reaction Ru(cyclo[C(C(CH3)2)CHCHC(CH3)CHCH])(chd)* → Ru(chd)* + cyclo[C(C(CH3)2)CHCHC(CH3)CHCH]* on Ru(0001), chd: 1,3-cyclohexadiene
functional: RPBE//rev-vdW-DF2
remark: this method puts whole depositions too far uphill; a bond is so stretched that an adsorbate may be little more than its pieces
reaction energy (each species adsorbed separately): -1.33 eV

Langmuir–Hinshelwood step MoOCl4* + Si(CH3)3* → MoOCl3* + SiCl(CH3)3* on Mo(110)
functional: optB88-vdW//rev-vdW-DF2
remark: this method puts whole depositions too far uphill
reaction energy (each species adsorbed separately): 0.39 eV

a-SiO2 slab with 4.1 surface OH per nm², reaction [C2F3O2]* + Ru(tmm)(CO)3 → [C2F3O2]Ru(tmm)(CO)2* + CO (Ru(tmm)(CO)3 = tricarbonyl(trimethylenemethane)ruthenium) at a full inhibitor layer of CF3COOH (bound by CF3COOH + OH* → C2O2F3* + H2O; 3.4 per nm²), less one molecule per cell,, simulation cell cross-section 1.45 nm²
functional: rev-vdW-DF2//r2SCAN+rVV10
remark: not checked against measurements; one patch of a glass that a learned potential made; the slab has a lower form
reaction energy (from the separated reactants to the adsorbed products): 1.18 eV
reaction energy (from the separated reactants to the separated products): 1.34 eV

the reaction CH3CNHCH3* → CH3CNHCH2* + H* on Ir(111)
functional: r2SCAN+rVV10//rev-vdW-DF2
remark: not checked against measurements
reaction energy (each species adsorbed separately): -0.19 eV